First-principles data

* bare TiN(100), reaction PhNMe2 → C8H10N* + H* (by C-H scission, with the H going to the surface's N; PhNMe2 = N,N-dimethylaniline), 1.16 nm² cell: r2SCAN+rVV10 qB(reacting Ti, TS) from Bader charge analysis 1.85 e, qB(reacting N, TS) from Bader charge analysis -1.74 e, qB(reacting C, TS) from Bader charge analysis 0.03 e, qB(reacting H, TS) from Bader charge analysis 0.32 e